Calculated properties

compound & case & functional & remark & result \\
\hline
pristine W(110) & C atom (bonded to 3 H and C; one of 3 alike) of intact adsorbed NEt3, surface concentration Γ = 0.88 nm⁻² & r2SCAN ΔSCF on r2SCAN+rVV10 geometries & its lab check passed, but had no case like this; the hole is probably overscreened in this small cell; a charge-transfer final state, so the main line may lie higher & C 1s binding energy (referenced to the Fermi level, calibrated to one measured line) 285.66 eV \\
bare β-Si3N4(0001) & C atom (bonded to 3 H and C; C-C 1.53 Å; one of 3 alike) of intact adsorbed W(NtBu)2(NMe2)2, coverage 0.67 per nm² & HSE06 ΔSCF on r2SCAN+rVV10 geometries & its lab check passed, but had no case like this; the surface is metastable, as it has a lower form; partly dissociated, with a bond stretched by over 18% & binding energy E_b of the carbon 1s level with respect to the vacuum level of the surface without adsorbates (calibrated to one measured line) 290.07 eV \\
Si(100)(2×1) with 0.5 ML OH and 0.5 ML H paired on each dimer, with OH confined to one side of the row & C atom (in C3HCoNO4; bonded to O and Co; one of 3 alike) of reacted Co(CO)3(NO) (turned into C3HCoNO4 (with H from the slab, on Si)), surface concentration Γ = 0.85 nm⁻² & HSE06 ΔSCF on r2SCAN+rVV10 geometries & its lab check passed, but had no case like this; the surface is metastable, as it has a lower form; other products may be lower; less sure, as electrons probably drifted into a level that the hole pulls down & binding energy E_b of the carbon 1s level with respect to the vacuum level of the surface without adsorbates (calibrated to one measured line) 291.93 eV \\
fluorinated monoclinic HfO2(001) surface with 7.6 bridging F atoms per nm² & C atom (bonded to 3 H and C) of intact adsorbed acetic acid, surface concentration Γ = 0.95 nm⁻² & PBEsol ΔSCF on r2SCAN+rVV10 geometries & its lab check passed, but had no case like this; one of several forms of this termination; the surface is metastable, as it has a lower form & binding energy E_b of the carbon 1s level with respect to the vacuum level of the surface without adsorbates (calibrated to one measured line) 291.46 eV \\